First-principles data

cleavage by aqueous HF of the Hf–N bond in a Hf(OH)3-NHHf(OH)3 cluster modeling the oxidized surface of hafnium nitride, 3 further explicit waters, etchant at 1 mol/L, a path on which the metal first binds the new group by ωB97M-V/C-PCM//B3LYP-D4 (remark: this method missed its lab check; the metal has fewer neighbors than in many solids, so may react far more easily than its film; the metal may hold too few waters; ωB97M-V's barriers on metals are below measured ones; forms with a further bridge, which can be much lower, were left out) → Gibbs energy barrier at 25 °C (largest rise from the reactants or any minimum reached first) 82.3 kJ/mol, log10 of the Eyring rate per bond in s⁻¹ (25 °C, 1 mol/L of etchant) -1.6
the aqueous oxidation of the Ge-Si bond of Ge(OH)3-SiH3 (a cluster model of SiGe) by H2O2 with HF, 3 further explicit waters, etchant at 1 mol/L, its parts already together, multistep oxidation by LC-ωPBE-D3(BJ)/SMD//B3LYP-D4 (remark: this method missed its lab check; ωB97M-V's barriers for Ge and SiGe are far above those from measured etch rates) → Gibbs energy barrier at 25 °C (largest rise from the reactants or any minimum reached first) 101.3 kJ/mol, log10 of the Eyring rate per bond in s⁻¹ (25 °C, 1 mol/L of preassociated etchant) -5.0
hydrolysis of the Si–F bond of Si(OH)3-F in water, 2 further explicit waters, in pure water, an alternative to the lowest path found, associative path by PBE0-D3(BJ)/SMD//B3LYP-D4 (remark: this method missed its lab check) → Gibbs energy barrier at 25 °C (largest rise from the reactants or any minimum reached first) 82.3 kJ/mol
the aqueous oxidation of the Si-Si bond of SiH(NH2)2-SiH3 (a cluster model of silicon-rich nitride) by H2O2, 3 further explicit waters, etchant at 1 mol/L, multistep oxidation by PBE0-D3(BJ)/SMD//B3LYP-D4 (remark: this method missed its lab check; rough, as its top isn't a saddle) → Gibbs energy barrier at 25 °C (largest rise from the reactants or any minimum reached first) 54.5 kJ/mol, log10 of the Eyring rate per bond in s⁻¹ (25 °C, 1 mol/L of etchant) 3.3
Si-N bond breaking by H2O (aqueous, Si3N4 cluster model Si(NH2)3-NH2), 1 further explicit water, in pure water, an alternative to the lowest path found, associative path by PBE0-D3(BJ)/SMD//B3LYP-D4 (remark: this method missed its lab check; ωB97M-V's Si-N barriers are far below those from measured etch rates) → Gibbs energy barrier at 25 °C (largest rise from the reactants or any minimum reached first) 88.0 kJ/mol
Ga–P bond oxidation in Ga(OH)2(H2O)-PH2 (GaP cluster model) by aqueous Br2, 3 further explicit waters, etchant at 1 mol/L, multistep oxidation by ωB97M-V/C-PCM//B3LYP-D4 (remark: this method missed its lab check; rough, as its top isn't a saddle; the metal has fewer neighbors than in many solids, so may react far more easily than its film; the metal may hold too few waters; ωB97M-V's barriers on metals are below measured ones) → Gibbs energy barrier at 25 °C (largest rise from the reactants or any minimum reached first) 8.1 kJ/mol, log10 of the Eyring rate per bond in s⁻¹ (25 °C, 1 mol/L of etchant) 11.4
Si–Si bond cleavage in the silicon cluster model SiH2(OH)-SiH3 by HF and H3O⁺ in aqueous solution, 3 further explicit waters, etchant at 1 mol/L, its parts already together, an alternative to the lowest path found, associative path by LC-ωPBE-D3(BJ)/SMD//B3LYP-D4 (remark: this method missed its lab check) → Gibbs energy barrier at 25 °C (largest rise from the reactants or any minimum reached first) 119.0 kJ/mol
reaction of the OH⁻ anion with Sn(OH)2F–OSn(OH)3 (model compound for SnO2) that cleaves the Sn–O linkage in water, 3 further explicit waters, etchant at 1 mol/L, hydrolysis by ωB97M-V/SMD//B3LYP-D4 (remark: this method missed its lab check; the metal has fewer neighbors than in many solids, so may react far more easily than its film; the metal may hold too few waters; ωB97M-V's barriers on metals are below measured ones; forms with a further bridge, which can be much lower, were left out) → Gibbs energy barrier at 25 °C (largest rise from the reactants or any minimum reached first) 47.5 kJ/mol, log10 of the Eyring rate per bond in s⁻¹ (25 °C, 1 mol/L of etchant) 4.5